DFT results

diffusion of the pair of substitutional Ti and a vacancy on Si sites along the Σ11 (113)[1-10] symmetric tilt grain boundary in fluorite CoSi2
functional: PBEsol
remark: not checked against measurements
ΔE_seg (reference: same defect in bulk CoSi2, negative = segregation favored): -2.89 eV

diffusion of the interstitial O along the coincidence interface of Si-terminated CoSi2(111) with bcc Ta(110), matched at 5:8 surface cells, rotated by 24.7°, Ta strained by 0.5% and -1.5%
functional: RPBE
remark: the same calculation in r2SCAN missed its lab check; an idealized interface
ΔE_seg (reference: same defect in bulk CoSi2, negative = segregation favored): -2.60 eV